Calculated properties

[r2SCAN] orthorhombic B2SO6 (Ibam, #72), T = 300 K: phonon thermal conductivity = 8.6 W/(m·K), lattice thermal conductivity κ_pure of isotopically pure material = 8.6 W/(m·K), κ_ph with boundary scattering for 100 nm grains = 6.8 W/(m·K), lattice thermal diffusivity = 3.7 mm²/s, isochoric heat capacity Cv = 2.30 MJ/(m³ K), mode-heat-capacity-weighted average anharmonic linewidth as a percentage of frequency = 3.5
[r2SCAN+U] tetragonal BaSr2CrO5 (I4/mcm, #140), T = 300 K: κ_L along a = 1.8 W/(m·K), κ_L,b = 1.8 W/(m·K), κ_ph ∥ c = 1.7 W/(m·K)